Compound  Symmetry  Method  Result
Sc4C  P-3m1  r2SCAN  N_3d(EF) of Sc in states/(eV·Sc atom) 0.65; N_2p(EF) of C in states/(eV·C atom) 0.019
CoCeSi2  Cmcm, orthorhombic  r2SCAN  N_5d(EF) of Ce in states/(eV·Ce atom) 0.47; N_4f(EF) of Ce in states/(eV·Ce atom) 1.59; N_3d(EF) of Co in states/(eV·Co atom) 0.59; N_3p(EF) of Si in states/(eV·Si atom) 0.19
AlRuY2  P4/mmm, tetragonal  r2SCAN  N_4d(EF) of Y in states/(eV·Y atom) 0.45; N_4d(EF) of Ru in states/(eV·Ru atom) 0.34; N_3p(EF) of Al in states/(eV·Al atom) 0.40
Ta2C  P-31m  r2SCAN  N_5d(EF) of Ta in states/(eV·Ta atom) 0.41; N_2p(EF) of C in states/(eV·C atom) 0.066
IrNi3Ca2As4  P-4m2, tetragonal  r2SCAN  N_3d(EF) of Ca in states/(eV·Ca atom) 0.29; N_3d(EF) of Ni in states/(eV·Ni atom) 0.55; N_5d(EF) of Ir in states/(eV·Ir atom) 0.89; N_4s(EF) of As in states/(eV·As atom) 0.057; N_4p(EF) of As in states/(eV·As atom) 0.39
Pd2CaSbH  Cmcm, orthorhombic  r2SCAN  N_3d(EF) of Ca in states/(eV·Ca atom) 0.21; N_4d(EF) of Pd in states/(eV·Pd atom) 0.24; N_5s(EF) of Sb in states/(eV·Sb atom) 0.032; N_5p(EF) of Sb in states/(eV·Sb atom) 0.55; N_1s(EF) of H in states/(eV·H atom) 0.036
ZnIn  P21/m  r2SCAN  N_3d(EF) of Zn in states/(eV·Zn atom) 0.008; N_5s(EF) of In in states/(eV·In atom) 0.095; N_5p(EF) of In in states/(eV·In atom) 0.35
Rh3Ca4H12  Im-3m, cubic  r2SCAN  N_3d(EF) of Ca in states/(eV·Ca atom) 0.17; N_4d(EF) of Rh in states/(eV·Rh atom) 0.37; N_1s(EF) of H in states/(eV·H atom) 0.038
RuW8  I4/mmm, tetragonal  r2SCAN  N_5d(EF) of W in states/(eV·W atom) 0.57; N_4d(EF) of Ru in states/(eV·Ru atom) 1.10
AlPt2La2  C2/c, monoclinic  r2SCAN  N_5d(EF) of La in states/(eV·La atom) 0.85; N_4f(EF) of La in states/(eV·La atom) 0.092; N_5d(EF) of Pt in states/(eV·Pt atom) 0.19; N_3p(EF) of Al in states/(eV·Al atom) 0.48
ZnAuCaSi2  I-4m2, tetragonal  r2SCAN  N_3d(EF) of Ca in states/(eV·Ca atom) 0.21; N_5d(EF) of Au in states/(eV·Au atom) 0.081; N_3d(EF) of Zn in states/(eV·Zn atom) 0.010; N_3p(EF) of Si in states/(eV·Si atom) 0.25
Rh9NbTa2  P4/mmm, tetragonal  r2SCAN  N_5d(EF) of Ta in states/(eV·Ta atom) 0.19; N_4d(EF) of Nb in states/(eV·Nb atom) 0.25; N_4d(EF) of Rh in states/(eV·Rh atom) 0.49